Calculated properties

[HSE06 + spin-orbit coupling] lead zirconium oxide PbZrO3 (space group P4mm), hole-type charge carriers: highest power factor over relaxation time (300 K) = 7.1 ×10¹⁰ W/(m K² s), highest power factor over relaxation time (600 K) = 19 ×10¹⁰ W/(m K² s), highest power factor over relaxation time (900 K) = 37 ×10¹⁰ W/(m K² s)